DFT results

Formula; Symmetry; Theory; Remark; ω_max(Γ) [cm⁻¹]
orthorhombic Si₂CO₆; C222; MACE-MPA-0 (machine-learned potential); without LO-TO splitting; 1206